Simulation summary

HSE06 ΔSCF on r²SCAN+rVV10 geometries gives an N atom (in C6H18N3Ti; bonded to 2 C and Ti, and to Si of the surface; one of 2 alike) of reacted Ti(NMe2)4 (split into C6H18N3Ti (on N and Si) and C2H6N (on Si)) on bare β-Si3N4(0001) (coverage 0.67 per nm²) (remark: its lab check passed, but had no case like this; the surface is metastable, as it has a lower form; other products may be lower) a N 1s core ionization energy (relative to the vacuum level of the surface with no adsorbate, calibrated using one experimental peak) of 404.55 eV and a nitrogen 1s core-electron binding energy shift (ΔCEBE) from the same level in the substrate of 1.89 eV.